Sc5Se3 [#62]; r²SCAN; magnetic moment 0.0 μB per atom
MoZnTeO6 [#18]; r2SCAN+D4; magnetic moment 0.0 μB per atom